First-principles data

With r2SCAN meta-GGA, we obtain for Pt2Ca2Ge [C2/c, monoclinic] a resistivity × MFP, worst axis of 37.4 ×10⁻¹⁶ Ω m².
Calculations on C10H16O5 [P-1] with r2SCAN+rVV10 yield an average Bader volume per C atom of 7.2 Å3, an average Bader volume per H atom of 6.0 Å3 and an average Bader volume per O atom of 16.0 Å3.
Calculations on ScPd6O8 [Fm-3m, cubic] with r2SCAN meta-GGA yield a B0 of 163 GPa.
Calculations on BaAu2GeSe2S2 [C2] with r2SCAN + spin-orbit coupling yield a hole-band spin splitting of 19 meV, a linear-in-k valence-band spin-splitting parameter of 0.29 eV Å, a conduction-band spin splitting of 0.00 meV and a linear spin-splitting coefficient of the conduction band of 0.14 eV Å.